First-principles data

Crystal	Theory	Remark	Workfunction of the detached gate metal [eV]	Rigid work of separation [J m⁻²]
MgTi gate electrode on a-ZrO₂	DFT (r2SCAN)	a learned potential made the glass	3.49	2.47